Computed values

| formula | symmetry | measured | functional | bulk modulus [GPa] |
|---|---|---|---|---|
| PbHf(BO₃)₂ | R3̄, rhombohedral | - | r2SCAN | 116 |
| PbSn₃As₄ | Cmmm, orthorhombic | - | r2SCAN | 69 |
| Sc₇B₈O₃ | P3̄m1, trigonal | - | r2SCAN | 190 |
| rhombohedral KNbO3 | R3m | KNbO3 (orthorhombic, Amm2): bulk modulus 143 GPa (300 K, isothermal, Murnaghan fit to 12 GPa, high-pressure X-ray diffraction) | r2SCAN | 125 |
| ScRu₂Ge | Fm3̄m, cubic | - | r2SCAN | 200 |
| Na3Sc2Se3 | R-3m | - | r2SCAN | 24 |
| CuIn₂PS₂ | I4̄m2, tetragonal | - | r2SCAN | 71 |
| Cs₄Rb₂Ti₂O₇ | P2₁/c, monoclinic | - | r2SCAN | 34 |